| compound | system | functional | remark | result |
|---|---|---|---|---|
| α-cristobalite SiO2(101) with 4.9 single silanols per nm² | band of the O-H stretch of OH bonded to Si (the lower in wavenumber of 2 such; one mode per cell) at the reacting site after the step Hf-O-H* + HfCl4 → Hf-O-HfCl3* + HCl (earlier: HfCl4 binds at O-H and loses Cl as HCl, then H2O replaces the grafted group's Cl with OH, releasing HCl (three times)), 1.6 nm² cell | DFT-PBEsol | not checked against measurements; the product may have lower forms | infrared intensity I_⊥ (per cell, field perpendicular to the surface plane) 6.1 km/mol |
| hydroxylated monoclinic HfO2(-111), with 2.3 terminal OH and 2.3 bridging OH per nm² | band of the bend of OH bonded to two Hf (the 2nd highest in wavenumber of 5 such; one mode per cell) at the reacting site after the step O-H* + HfCl4 → O-HfCl3* + HCl, 1.3 nm² cell | DFT-PBEsol | not checked against measurements; the product may have lower forms; rough, from few k-points | in-plane infrared intensity I_x + I_y per cell 130 km/mol |
| adsorbate-free Si(001)-(2x1) | band of the wag of SiH2 bonded to C and Ge (mixed with the rock of CH3 bonded to Si; one mode per cell) at the reacting site after the step SiH3CH3(g) → SiH2CH3* + H* (at the two atoms of one dimer (bare Si and bare Ge)), cell area 2.4 nm² | r2SCAN+rVV10 | not checked against measurements; this method's intensities are noisy on Si and Ge, and weak ones by twofold or more; the product may have lower forms | infrared intensity I_⊥ (per cell, field perpendicular to the surface plane) 6.8 km/mol |
| β-Si3N4(0001) with 6.0 NH2/nm² and 6.0 NH/nm² | band of the rock of NH2 bonded to two Si (one mode per cell) at the reacting site before the step N-MoF5* + N2H4 → N-MoF4(NHNH2)* + HF (earlier: MoF6 binds at N-H and loses F as HF; one surface proton had also moved), cell area 1.5 nm² | r2SCAN+rVV10 | not checked against measurements; less sure, as it couples to atoms that were held | infrared intensity I_⊥ (per cell, field perpendicular to the surface plane) 1.7 km/mol |